Simulation summary

r2SCAN with a full core hole run on a-InGaZnO (In:Ga:Zn = 2:1:3), O atom (neighbours Ga at 1.87 Å (which has 5 O), Zn at 1.97 Å (4 O), In at 2.18 Å (6 O), In at 2.49 Å (6 O)), quenched structure 6, no defects, broadening of 1 eV, energy axis shifted so the ZnO peak matches experiment (remark: such values missed their lab check; a learned potential made the glass) finished: energy of the 5th of 5 peaks in the oxygen K-edge X-ray absorption spectrum = 546.1 eV
r2SCAN with a full core hole run on amorphous indium-gallium oxide (1:1 In:Ga), O atom (neighbours Ga at 1.84 Å (which has 4 O), In at 2.09 Å (5 O), Ga at 2.19 Å (5 O)), quenched structure 8, no defects, broadening of 1 eV, energy axis shifted so the ZnO peak matches experiment (remark: such values missed their lab check; a learned potential made the glass) finished: energy of the 5th of 5 peaks in the oxygen K-edge X-ray absorption spectrum = 546.8 eV